t-phase ZrO2 (P42/nmc) with 9.38% Mn (cation-site basis) and 4.69% compensating O vacancies (O-site basis), stress-free, one quasi-random Zr29Mn3O61 cell
functional: r2SCAN+rVV10
remark: an electronic state is unsure
density: 5.915 g/cm³
effective polar phonon frequency: 224 cm-1

Si-doped monoclinic HfO2 (P21/c) with 6.25% of cation sites doped and uncompensated O vacancies on 1.56% of O sites, stress-free, one quasi-random Hf30Si2O63 cell
functional: r2SCAN+rVV10
density: 9.795 g/cm³
effective polar phonon frequency: 345 cm-1

solid Al2(C12H22N2Si2)(Me)4 (C12H22N2Si2 has SMILES C[Si](C)(C)[N-]c1ccccc1[N-][Si](C)(C)C), molecular crystal, space group P2/c, 2 formula units per primitive cell
functional: rev-vdW-DF2
density: 1.124 g/cm³
lattice constant along the unique axis: 10.010 Å

vacancy-compensated Gd-doped Pca2₁ ZrO2, Gd on 6.25% of cation sites and vacancies on 1.56% of O sites, stress-free, one quasi-random Zr30Gd2O63 cell
functional: r2SCAN+rVV10
density: 6.124 g/cm³
effective polar phonon frequency: 288 cm-1

m-phase HfO2 (P21/c) with a cerium content of 6.25% of all cations, clamped to the polar phase's (111) plane at -2% biaxial strain, in its own lowest orientation, one quasi-random Hf30Ce2O64 cell
functional: r2SCAN+rVV10
remark: the monoclinic phase is strongly distorted
density: 10.007 g/cm³
effective polar phonon frequency: 293 cm-1

Gd–Sc co-doped polar o-phase ZrO2 (Pca2_1) with Gd on 3.12% and Sc on 3.12% of cation sites, compensated by vacancies on 1.56% of O sites, stress-free, one quasi-random Zr30GdScO63 cell
functional: r2SCAN+rVV10
density: 5.996 g/cm³
effective polar phonon frequency: 302 cm-1

t-phase ZrO2 (P42/nmc) with 18.8% Bi (cation-site basis) and 4.69% compensating O vacancies (O-site basis), stress-free, one quasi-random Zr26Bi6O61 cell
functional: r2SCAN+rVV10
density: 6.856 g/cm³

polar orthorhombic (Pca21) HfO2 with La on 6.25% of the cation sites and compensating vacancies on 1.56% of the O sites, (111) film at +2% biaxial strain, one quasi-random Hf30La2O63 cell
functional: r2SCAN+rVV10
density: 9.972 g/cm³
effective polar phonon frequency: 268 cm-1

vacancy-compensated Ba-doped Pca2₁ HfO2, Ba on 6.25% of cation sites and vacancies on 3.12% of O sites, (001) film at +2% biaxial strain, one quasi-random Hf30Ba2O62 cell
functional: r2SCAN+rVV10
density: 9.891 g/cm³
effective polar phonon frequency: 271 cm-1

m-phase Hf0.5Zr0.5O2 (P21/c) with a germanium content of 6.25% of all cations, clamped to the polar phase's (111) plane at +1% biaxial strain, in its own lowest orientation, one quasi-random Hf15Zr15Ge2O64 cell
functional: r2SCAN+rVV10
remark: the monoclinic phase is strongly distorted
density: 7.677 g/cm³
effective polar phonon frequency: 243 cm-1

solid Ir(C6H10)(C5H5) (C6H10 has SMILES C=C(C)C(=C)C), molecular crystal, space group P21/c, 4 formula units per primitive cell, hypothetical packing copied from the Co analogue
functional: rev-vdW-DF2
density: 2.328 g/cm³
lattice constant along the unique axis: 7.772 Å
lowest optical phonon wavenumber at Γ: 23 cm-1

Ce-doped tetragonal ZrO2 (P42/nmc) with 12.5% of the cation sites substituted, stress-free, one quasi-random Zr28Ce4O64 cell
functional: r2SCAN+rVV10
density: 6.249 g/cm³
effective polar phonon frequency: 215 cm-1

solid W(C11H19N2)2(NtBu)2 (C11H19N2 has SMILES CC(C)(C)c1cc(C(C)(C)C)[n-]n1), molecular crystal, space group P21/c, 4 formula units per primitive cell
functional: rev-vdW-DF2
density: 1.346 g/cm³
lattice constant along the unique axis: 10.902 Å

solid Cu(C13H17N2)2 (C13H17N2 has SMILES CCN=C(C)C=C([N-]C)c1ccccc1), molecular crystal, space group P-1, 2 formula units per primitive cell
functional: rev-vdW-DF2
density: 1.282 g/cm³

Al5Mo (space group R-3c), randomly placed Mo vacancies, 6.2 per 100 lattice sites, or 38% of the Mo sites
functional: GGA-PBEsol
density: 3.53 g/cm³
volume change from the perfect crystal with as many sites (uncertain by 0.5 points or more): 0.7 %

P21/c ZrO2 co-doped with 6.25% La and 3.12% Ge on the cation sublattice, charge-compensated by vacancies on 1.56% of O sites, stress-free, one quasi-random Zr29La2GeO63 cell
functional: r2SCAN+rVV10
density: 5.811 g/cm³
effective polar phonon frequency: 329 cm-1

solid RhF6, molecular crystal, space group Pnma, 4 formula units per primitive cell, hypothetical packing copied from the Ir analogue
functional: rev-vdW-DF2
density: 3.601 g/cm³
shortest lattice constant: 4.985 Å
middle lattice constant: 8.564 Å
longest lattice constant: 9.371 Å
lowest optical phonon wavenumber at Γ: 28 cm-1

monoclinic (P21/c) Hf0.5Zr0.5O2 with Al on 12.5% of the cation sites and compensating vacancies on 3.12% of the O sites, clamped to the polar phase's (111) plane at 0% biaxial strain, in its own lowest orientation, one quasi-random Hf14Zr14Al4O62 cell
functional: r2SCAN+rVV10
remark: the monoclinic phase is strongly distorted
density: 7.355 g/cm³
effective polar phonon frequency: 301 cm-1

beryllium- and tin-codoped wurtzite GaN, with 4.17% and 4.17% of cation sites occupied, respectively, stress-free, one quasi-random Ga44Be2Sn2N48 cell
functional: r2SCAN+rVV10
density: 6.120 g/cm³
effective polar phonon frequency (perpendicular to c): 552 cm-1
effective polar phonon frequency (along c): 530 cm-1

Al–Si co-doped polar o-phase ZrO2 (Pca2_1) with Al on 6.25% and Si on 3.12% of cation sites, compensated by vacancies on 1.56% of O sites, stress-free, one quasi-random Zr29Al2SiO63 cell
functional: r2SCAN+rVV10
remark: the polar phase is strongly distorted
density: 5.811 g/cm³
effective polar phonon frequency: 268 cm-1

ZrO2:Ga (12.5 cat%) in the monoclinic P21/c phase with compensating V_O on 3.12% of sites, clamped to the polar phase's (111) plane at -2% biaxial strain, in its own lowest orientation, one quasi-random Zr28Ga4O62 cell
functional: r2SCAN+rVV10
remark: the monoclinic phase is strongly distorted
density: 5.748 g/cm³
effective polar phonon frequency: 308 cm-1

wurtzite Al0.75Sc0.25N with Hf on 6.25% of the cation sites and compensating vacancies on 2.08% of the cation sites, stress-free, one quasi-random Al32Sc12Hf3N48 cell
functional: r2SCAN+rVV10
density: 3.952 g/cm³
effective polar phonon frequency (perpendicular to c): 611 cm-1
effective polar phonon frequency (along c): 449 cm-1

solid Pd(C8H5F3NO)2 (C8H5F3NO has SMILES [O-]C(=Cc1ccccn1)C(F)(F)F), molecular crystal, space group P-1, 2 formula units per primitive cell
functional: rev-vdW-DF2
density: 2.047 g/cm³

Al3Ni2 (space group P-3m1, trigonal), randomly located nickel vacancy defects (V_Ni), 3.0 per 100 lattice sites, or 8% of the Ni sites
functional: GGA-PBEsol
density: 4.70 g/cm³
volume change from the perfect crystal with as many sites (uncertain by 0.5 points or more): -0.4 %

MoSi2 (space group I4/mmm), antisite disorder, long-range order parameter 0.76, where 1 is ordered and 0 random
functional: GGA-PBEsol
density: 6.14 g/cm³
volume change from the perfect crystal with as many sites (uncertain by 0.5 points or more): 3.4 %

P42/nmc-phase HfO2 with 6.25% Al and 6.25% Sc cation substitution, compensated by vacancies on 3.12% of the O sites, stress-free, one quasi-random Hf28Al2Sc2O62 cell
functional: r2SCAN+rVV10
remark: the tetragonal cell is distorted, and is tetragonal only on average
density: 9.727 g/cm³
effective polar phonon frequency: 263 cm-1

zinc- and titanium-codoped wurtzite AlN, with 16.7% and 16.7% of cation sites occupied, respectively, (0001) film at +3% biaxial strain, one quasi-random Al32Zn8Ti8N48 cell
functional: r2SCAN+rVV10
density: 3.757 g/cm³
effective polar phonon frequency (perpendicular to c): 569 cm-1
effective polar phonon frequency (along c): 485 cm-1

t-phase Hf0.5Zr0.5O2 (P42/nmc) with 6.25% Ga (cation-site basis) and 1.56% compensating O vacancies (O-site basis), clamped to the polar phase's (001) plane at +1% biaxial strain, in its own lowest orientation, one quasi-random Hf15Zr15Ga2O63 cell
functional: r2SCAN+rVV10
remark: the tetragonal cell is distorted, and is tetragonal only on average; the atoms moved further after the cell was relaxed, which leaves some stress
density: 7.958 g/cm³
effective polar phonon frequency: 238 cm-1

wurtzite Al0.75Sc0.25N with As on 2.08% of the anion sites, stress-free, one quasi-random Al36Sc12N47As cell
functional: r2SCAN+rVV10
density: 3.406 g/cm³
effective polar phonon frequency (perpendicular to c): 615 cm-1
effective polar phonon frequency (along c): 506 cm-1

solid Zn4(C6H10NO2)4(Me)4 (C6H10NO2 has SMILES O=C([O-])N1CCCCC1), molecular crystal, space group P42/n, 2 formula units per primitive cell
functional: rev-vdW-DF2
density: 1.554 g/cm³
lattice constant a: 14.374 Å
lattice constant c: 8.628 Å

t-phase Hf0.5Zr0.5O2 (P42/nmc) with 6.25% Lu (cation-site basis) and 1.56% compensating O vacancies (O-site basis), clamped to the polar phase's (001) plane at 0% biaxial strain, in its own lowest orientation, one quasi-random Hf15Zr15Lu2O63 cell
functional: r2SCAN+rVV10
remark: the tetragonal cell is distorted, and is tetragonal only on average
density: 8.309 g/cm³
effective polar phonon frequency: 218 cm-1

lithium- and gallium-codoped wurtzite ZnO, with 8.33% and 8.33% of cation sites occupied, respectively, stress-free, one quasi-random Zn40Li4Ga4O48 cell
functional: r2SCAN+rVV10
density: 5.521 g/cm³
effective polar phonon frequency (perpendicular to c): 397 cm-1
effective polar phonon frequency (along c): 367 cm-1